Simulation summary

Formula & Symmetry & System & Functional & Remark & Result \\
\hline
In-Ga-O in the amorphous phase (In:Ga at. ratio 3:1) & - & O atom (bonded to 3 In; 2.62 Å from the defect) at interstitial H (charge -1; as H on metal; nearest metals In at 1.7 Å, In at 2.0 Å, In at 3.0 Å, In at 3.3 Å and In at 3.4 Å) & r2SCAN & not checked against measurements; a learned potential made the glass; usually not the lowest form at this charge; without the cell's charged background, about 0.2 eV higher per unit of positive charge; with the core hole its sign may differ & O 1s BE shift (initial state only) vs. mean O BE of the defect-free film -0.74 eV; O 1s binding energy shift in the initial-state approximation, relative to the same atom without the defect 0.00 eV \\
an extra Si atom in amorphous TaB2 & - & relaxed from the largest voids, mean over sites & r2SCAN & a learned potential made the glass & Bader charge of Si at the saddle point of the lowest-barrier hop 0.63 e; Bader volume of Si at the saddle point of the lowest-barrier hop 11.5 Å³; magnetic moment of Si at the easiest hop's saddle 0 Bohr magnetons; nearest-neighbor distance of Si at the saddle point of the lowest-barrier hop 2.02 Å \\
beta-Si3N4 & P63/m & Hf on Si's site next to a vacancy of N, charge 0, spin 1/2, on the N site with 3 Si at a mean 1.73 Å, about Cs symmetry, nucleus: N with 3 Si at 1.72 to 1.73 Å, 3.82 Å from the atom with the most spin, mean of 2 alike & DD-PBE0 on HSE06 geometries & - & isotropic hyperfine parameter A_iso of ¹⁴N 4.46 MHz; dipolar hyperfine coupling T of ¹⁴N (A∥ = A_iso + 2T) 0.86 MHz; ¹⁴N quadrupole coupling constant e²qQ/h -2.27 MHz; Voronoi atomic spin population ρ 0.014 electrons \\
amorphous form of InGaZnO4 & - & In atom (with a share of the trapped electrons; neighbours O at 2.18, 2.48 and 2.50 Å; nearest metal Zn at 3.24 Å; 2.26 Å from the defect) at an O vacancy holding two H (charge 0; as one H on metal and a hydroxyl; the missing O was bonded to 3 In; nearest metals In at 2.0 Å, In at 2.2 Å, In at 2.3 Å, Zn at 3.0 Å and In at 3.2 Å) & r2SCAN & not checked against measurements; a learned potential made the glass; includes a lasting rearrangement of the glass; with the core hole its sign may differ & In 1s BE shift (initial state only) vs. mean In BE of the defect-free film -0.05 eV; In 1s binding energy shift in the initial-state approximation, relative to the same atom without the defect -0.31 eV \\